Computed values

Task: estimate the RPA (GPAW, cutoff ev: 600, free layers: 2, k points: 12, layers: 4) result for oxygen on the (111) face of aluminum subjected to -4.8% strain.
Answer: differential E_ad of O (θ from 1/2 to 1 ML) -4.43 eV

Task: estimate the r2SCAN (our DFT code, free layers: 2, k points: 12, layers: 4) result for the Ir/Ru/Os(0001) surface (one Ir layer) with adsorbed oxygen.
Answer: differential E_ad of O (θ from 1/2 to 1 ML) -0.31 eV